crystal & space group & system & functional & remark & result & measured \\
\hline
Cl2 Nb1 Se2 & - & 2D sheet, uniaxial ΔL/L$_{0}$ = +1% along the in-plane direction orthogonal to a shortest lattice vector & HSE12 & - & calculated minimum vertical band gap 2.436 eV & - \\
Pt2Ag5Au5 & Pmmm & +1% uniaxial strain along [010] & EAM (force field) & - & atomic volume 16.4 Å³ per atom & - \\
Pd3Ag2Sb & Cmmm & - & PBEsol & doubtful: it relaxed to a cell whose proportions differ from the given one's by over 8% & atomic volume 16.2 Å³ per atom & - \\
Y3Rh2Pt & P4/mmm & - & HSE06 & without LO-TO splitting & highest optical phonon frequency at Γ 197 cm-1 & - \\
monoclinic H1 Li1 Se1 & #9 & - & r²SCAN & - & median optical excitation energy 7.680 eV & - \\
Mn6ZnSn & Pm & at 4 GPa & PBEsol & - & maximum distance from Zn to its first-shell neighbors 2.688 Å; (V − V$_{0}$)/V$_{0}$ -2.830 % & - \\
trigonal Ag2 In2 Mg1 Sr1 & #164 & - & HSE06 & - & atomic volume 25.3 Å³ per atom & - \\
cubic Ca8 Co1 & #225 & -1.5% uniaxial deformation along [110] & HSE12s & - & energy relative to the unstrained structure 0.928 meV atom⁻¹; applied uniaxial stress (σ > 0 for tension) -0.509 GPa & - \\
rock-salt ZnO & #225 & -1.5% strain along [111], no Poisson relaxation & HSEsol & - & calculated bandgap 2.71 eV & unstrained ZnO (hexagonal): band gap 3.2 eV (300 K, direct) \\
rhombohedral Ca1 Cl6 Cr1 & #148 & - & r²SCAN & - & atomic volume 24.0 Å³ per atom & - \\
monoclinic Mo3 Ti4 & #8 & (010) biaxial strain, ε = -1% & EAM (force field) & - & energy relative to the unstrained structure 2.186 meV atom⁻¹; average of the two in-plane principal stresses (tension taken as positive) -2.110 GPa & - \\
tetragonal Fe2 Ga1 Hf2 Ir2 Tl1 & #115 & - & PET-OMat-S (machine-learned potential) & - & lowest q = 0 optical phonon frequency ν$_{opt}$ (minus sign if imaginary) 59.57 cm-1 & - \\
orthorhombic As2 La4 P1 Sb1 & #65 & (001) biaxial strain, ε$_{∥}$ = -2.25%, ε$_{⊥}$ = 0 & PBEsol & - & density of states N(E) averaged over approximately E$_{F}$ ± 0.2 eV 0.141 states/eV per atom; energy relative to the unstrained structure 16.07 meV atom⁻¹; average of the two in-plane principal stresses (tension taken as positive) -4.062 GPa & - \\
orthorhombic Ca1 Lu1 Si2 & #38 & - & MS-B86bl & doubtful: it includes the strain energy of another functional's geometry & formation energy per atom -0.55 eV atom⁻¹ & - \\
trigonal Te1 Tl2 & #164 & (0001) biaxial strain, ε = +3% & HSE06 & doubtful: two programs disagree under PBEsol & unit cell dimension a 4.958 Å & - \\
tetragonal Lu3 N5 O2 Ta2 & #139 & - & EV93 & - & CBM effective mass 0.16 m_0 & - \\
monoclinic Cu2 Ga4 In1 & #12 & (100) biaxial strain, ε = +1.5% & r²SCAN & - & unit cell dimension a 8.145 Å; b lattice parameter 5.183 Å; c-axis length 6.221 Å; mass per unit volume 7.048 g/cm^3; nearest-neighbor distance averaged over all atoms 2.540 Å; shortest Ga–neighbor distance in the first coordination shell 2.479 Å & - \\
cubic Cu3 Ge4 O12 Sr1 & #204 & - & vdW-DF2 & - & largest local magnetic moment (spin contribution) 0.585 μB & - \\
orthorhombic Pt1 Zn1 & #59 & - & SevenNet-l3i5 (machine-learned potential) & - & shear modulus (VRH average) 29.72 GPa; Young's modulus (Voigt–Reuss–Hill average) 83.11 GPa; Poisson's ratio (Hill) 0.398; polycrystalline longitudinal elastic wave velocity v$_{l}$ 3.501 km s⁻¹; S-wave velocity of the polycrystalline material 1.439 km s⁻¹; Θ$_{D}$ (elastic) 196.3 K & - \\
alpha-Y$_{2}$Si$_{2}$O$_{7}$ & #2 & +1% uniaxial deformation along [001] & r²SCAN & without LO-TO splitting & highest optical phonon frequency at Γ 1038 cm-1 & - \\
Mo4IrPt2Ni & Amm2 & - & TM & doubtful: it includes the strain energy of another functional's geometry & formation energy per atom -0.10 eV atom⁻¹ & - \\
tetragonal Au8 Rh1 & #139 & - & LDA & - & density of states N(E) averaged over approximately E$_{F}$ ± 0.2 eV 0.522 states/eV per atom & - \\
rhombohedral Al2 As3 In2 Sb1 & #160 & - & PBEsol & - & atomic volume 27.0 Å³ per atom & - \\
Ti2CdI4 & C2/m & - & r²SCAN & doubtful: the gap is so narrow that the bands may be crossed or inverted & calculated minimum vertical band gap 0.220 eV & - \\